First-principles data

We ran PBEsol on Ag4Cu4ZnCd3 (space group Pmm2) and found that its mean distance from Zn to its 16 nearest neighbours is 3.052 Å.